First-principles data

Compound & Symmetry & Method & Calculated E$_g$^dir [eV] \\
\hline
CsAg$_2$PS$_4$ & No. 121 & HSE06@PBE & 2.845 \\